orthorhombic HfTeO4 [Pca21] / r²SCAN+D4 / total magnetic moment per atom: 0.00 μB per atom
cubic Pb3Sc [Pm-3m] / r2SCAN / total magnetic moment per atom: 0.00 μB per atom
tetragonal Mn19Co4S14 [P-4m2] / r2SCAN / total magnetic moment per atom: 0.62 μB per atom
CdO [Fm-3m] / r²SCAN+rVV10 / total magnetic moment per atom: 0.00 μB per atom
MgCoAlO4 [P4122] / r²SCAN+U / total magnetic moment per atom: 0.00 μB per atom
monoclinic W6O15N [Cm] / r2SCAN / total magnetic moment per atom: 0.00 μB per atom
tetragonal MgSiXe4F14 [I4] / r²SCAN+rVV10 / total magnetic moment per atom: 0.00 μB per atom
cubic AlCaSrGeO6 [F-43m] / r²SCAN+rVV10 / total magnetic moment per atom: 0.00 μB per atom